Computed values

At the r2SCAN with independent particles and HSE06's gap level, Mg7 Mo16 O56 Ru1 (No. 1) (gap: HSE06, wavelength: 589, thickness: 500) shows a polarization-dependent absorption edge shift of 0.18 eV, an α(589 nm) of 0.00 per μm, a theoretical maximum solar cell efficiency for a film 500 nm thick of 13.1 % and an ε$_∞$ (IPA) of 3.89.

At the DFT-r2SCAN level, LaTh3C4 (R-3m) shows a formation energy per atom of -0.29 eV/atom.

According to r2SCAN+rVV10, Na1 O7 Ta2 Tl1 (No. 74) has a formation energy per atom of -2.54 eV/atom.

According to RPBE, Fe5 Sb4 Ti4 (No. 215) (compare: mixture) has a RPBE equilibrium volume of 16.79 A^3/atom, a ΔE$_f$ (RPBE) of -0.302 eV/atom and a largest atomic magnetic moment calculated with the RPBE functional of 2.01 μB.

According to r2SCAN+U, perovskite TbCrO$_3$ has a mass per unit volume of 7.81 g/cm³ and an energy above the lowest-energy combination of other phases of -79 meV per atom.

According to r2SCAN+rVV10, Pb1 Se4 Sr3 (No. 221) has a calculated E$_g$^dir of 1.61 eV.

According to r2SCAN+U, gamma-Li$_3$VO$_4$ has a shear modulus of elasticity of 34 GPa and a Young's modulus of 87 GPa.

According to DFT-HSE06, Cu1 Hg1 P1 S2 Si1 (No. 20) has a formation energy per atom of -0.39 eV/atom.

According to r2SCAN+rVV10, C2 Cs1 O4 Rb1 (102) (No. 26) has a surface formation energy of 0.30 J m-2.

According to r2SCAN+U, Al1 Ni1 O7 Y3 (No. 173) (remark: the magnetic order is undecided) has a magnetization M of 0.17 μB/atom.

At the r2SCAN+U level, MnGeO3 (Pbca) shows a mass per unit volume of 4.75 g/cm³ and an energy above the lowest-energy combination of other phases of -7 meV per atom. When MnGeO3 (Pbca) is measured, the density is 4.777 g/cm³ (orthopyroxene (enstatite type), X-ray lattice constants).

At the DFT-HSE06 level, Cd7 Hg8 O16 Pd1 (No. 11) (spin polarization neglected) shows a calculated band gap of 1.07 eV.

According to r2SCAN+rVV10, Se5 Te1 (110) (No. 5) has a surface formation energy of 0.21 J m-2.

According to HSE06+D3, BeO (R3m) has a calculated band gap of 9.44 eV. When BeO (P63mc) is measured, the band gap is 10.6 eV.

According to r2SCAN+U, at the ground state's structure, Be2 La2 O5 (No. 15) has an estimated E$_C$ − E_5d(Ce³⁺) of 0.34 eV.

At the DFT-r2SCAN level, Cu2 Ni1 Sr3 (0001) (No. 164) shows a surface formation energy of 0.29 J m-2.

According to DFT-r2SCAN, As13 Ga12 Tl1 (No. 146) has a magnetization M of 0.00 μB/atom.

According to r2SCAN+rVV10, the (10-12) surface of Sc4SiN3 (P63/mmc) has a surface formation energy of 2.09 J m-2.

At the DFT-r2SCAN level, Ir1 Nb1 Os1 Zn1 (No. 216) shows a mass per unit volume of 15.12 g/cm³, an energy above the lowest-energy combination of other phases of 0 meV per atom, a cohesive energy of 6.16 eV/atom and a density of states at the Fermi level of 0.04 per eV per atom.

According to vdW-DF-cx, Bi1 Sb4 Te2 (No. 166) has an atomic volume of 31.3 A^3/atom.

According to a learned potential, on slabs that it relaxed and DFT didn't, Al1 Li1 Mg2 S1 Se2 Te1 (No. 166) has a Wulff-averaged surface energy from slabs optimized by a machine learning interatomic potential without DFT relaxation of 0.27 J m-2, an area fraction of the dominant facet family in the Wulff shape (MLIP-relaxed slabs, no DFT relaxation) of 71 %, a flatness of the Wulff polyhedron based on surface slabs relaxed only with a machine-learned force field of 4.39, an equilibrium crystal shape (ECS) elongation from MLFF-relaxed slabs without DFT relaxation of 1 and a sphericity of the equilibrium crystal shape from slabs relaxed with a machine-learning potential rather than DFT of 0.64.

According to r2SCAN+rVV10, without spin-orbit coupling, averaged at 300 K, over all directions, Br4 Cs1 Tb1 (No. 2) has a direction-averaged hole mass of 3.04 mₑ.

At the DFT-PBEsol level, Al1 Pd6 Si1 Sn1 (No. 174) shows an atomic volume of 15.0 A^3/atom.

At the DFT-r2SCAN level, Ca2 Hf1 O6 Ti1 (No. 14) shows an atomic volume of 11.9 A^3/atom.

At the DFT-r2SCAN level, NaCl-type AmTe (110) shows a surface formation energy of 0.63 J m-2.

According to DFT-r2SCAN, N8 Na2 Ta1 W5 (No. 156) has a magnetization M of 0.00 μB/atom.

According to r2SCAN+U, at the ground state's structure, Br3 I3 La1 Y1 (No. 146) has an estimated E$_C$ − E_5d(Ce³⁺) of 0.76 eV.

At the r2SCAN+rVV10 level, Ge1 Te3 (No. 25) shows an atomic volume of 30.1 A^3/atom.

According to DFT-r2SCAN, a neutral missing Pd atom (V$_\text{Pd}$) in La2 Pd17 Sr5 (No. 35) has a vacancy-induced change in total magnetic moment of 0.00 μB.

At the r2SCAN+rVV10 level, Bi1 Rb3 Se3 (No. 198) shows an atomic volume of 36.6 A^3/atom.

At the the study of doping limits (r2SCAN+rVV10, against HSE06's band edges) level, Cs2 Nd1 S4 Sc1 (No. 13) shows a p-type pinning energy relative to the VBM of 0.15 eV, an E$_C$ − E$_F$ at the n-type doping limit of -0.60 eV and a max(n-type doping limit below CBM, p-type doping limit above VBM) of 0.15 eV.

At the r2SCAN+rVV10 level, K2 N4 Zn1 (No. 87) shows a magnetization M of 0.00 μB/atom.